Computed values

With rev-vdW-DF2, we obtain for WTaS2Se2 in P3m1 a density of states within about 0.2 eV of the Fermi energy of 0.434 states/eV per atom.
With r2SCAN meta-GGA, we obtain for MgNiFe4O8 in R3m (-0.8% biaxial strain parallel to (0001)) (remark: not the ground state) a strain component in the direction normal to (0001) of 0.737 %.
Calculations on Ga5AlP6 in C222 (+1.2% biaxial strain in the (001) plane) with DFT (PBEsol) (remark: without LO-TO splitting) yield a highest Γ-point phonon frequency of 435 cm^-1.
Calculations on hexagonal Co2Ge in P63/mmc with DFT (PBE) (remark: doubtful) yield a formation energy from the elements of -0.04 eV per atom.
Calculations on a sheet of NiCl2 (-1.2% biaxial strain in its plane) with DFT (PBEsol) yield a magnetic moment of 0.67 μB/atom.
With DFT (PBEsol), we obtain for RhNi2Ag in P3m1 a formation energy from the elements of 0.21 eV per atom.
Calculations on FeSbO4 in F222 (+2.4% biaxial strain parallel to (100)) with LDA+U yield a largest atomic spin magnetic moment of 4.026 Bohr magnetons.
Calculations on Si2GeO6 in C222 (-2% biaxial strain parallel to (100)) with SevenNet-0 (machine-learned potential) yield a volume of 14.6 Å3/atom.
Calculations on K2SnCl6 in Fm-3m (+2.4% axial strain in the [110] direction) with HSE06 hybrid DFT yield a theoretical E_g^dir of 3.607 eV.
With PET-OMat-S (machine-learned potential), we obtain for IrAl2 in P4/mmm a volume of 17.3 Å3/atom.
With DFT (PBE), we obtain for Pb2ZrTiO6 in P4/mmm a directional harmonic mean hole mass ⟨1/m_h*⟩⁻¹ of 0.447 m_e.
Calculations on YNbO4 in P2/c (+2.4% biaxial strain in the (001) plane, other dimensions held) with DFT (PBEsol) yield an average nearest-neighbor distance of 1.981 Å, a shortest center-to-vertex distance in the Y coordination polyhedron of 2.303 Å and a longest Y–neighbour distance in the first coordination sphere of 2.536 Å.
Calculations on stannite Ag2ZnSnTe4 (-4.5% axial strain in the [001] direction) with HSEsol yield a theoretical E_g^dir of 0.232 eV.
Calculations on LiCaSb in P4/nmm (+2% biaxial strain parallel to (001)) with DFT (PBEsol) yield a lowest ω_opt(Γ) (< 0 if imaginary) of 79.03 cm^-1.
With PET-OMat-S (machine-learned potential), we obtain for HgMn3S2Te2 in P3m1 a C44 of 10.28 GPa.
Calculations on an atomically thin sheet of SnGePCl (under an in-plane biaxial strain of +1.5%) with HSE03 yield an E_vac − E_VBM of 5.79 eV.